* Au8In3 (C2/m): r²SCAN mean Bader charge (Au) -0.34 e, mean Bader charge (In) 0.90 e
* CaPd2InGa (P4/nmm): r²SCAN mean Bader charge (Ca) 1.46 e, mean Bader charge (Pd) -0.95 e, mean Bader charge (In) 0.22 e, mean Bader charge (Ga) 0.21 e